Simulation summary

GeSn3Te4 [Fmmm, No. 69] by WC (remark: doubtful: it includes the strain energy of another functional's geometry) -> configurational energy (P2/c ordering taken as zero) 5.708 meV atom⁻¹
InO4Ta [P21212, No. 18] by WC (remark: doubtful: it includes the strain energy of another functional's geometry) -> configurational energy (P2/c ordering taken as zero) 70.63 meV atom⁻¹
GaO4Ta [Pnc2, No. 30] by AM05 (remark: doubtful: it includes the strain energy of another functional's geometry) -> configurational energy (P2/c ordering taken as zero) 23.61 meV atom⁻¹
HgIn4Te3 [Fmmm, No. 69] by PET-OMat-S (machine-learned potential) -> configurational energy (P2/c ordering taken as zero) 32.68 meV atom⁻¹
AuCaCuSn2 [Cm, No. 8] by SevenNet-0 (machine-learned potential) -> configurational energy (P2/c ordering taken as zero) 5.406 meV atom⁻¹
Se4WZn [Cc, No. 9] by r²SCAN (remark: doubtful: it includes the strain energy of another functional's geometry) -> configurational energy (P2/c ordering taken as zero) -35.14 meV atom⁻¹
O4ScTa [Pnc2, No. 30] by RPA@r2SCAN -> configurational energy (P2/c ordering taken as zero) 19.75 meV atom⁻¹
S4TaV [P21212, No. 18] by HSE (remark: doubtful: it includes the strain energy of another functional's geometry) -> configurational energy (P2/c ordering taken as zero) 2.799 meV atom⁻¹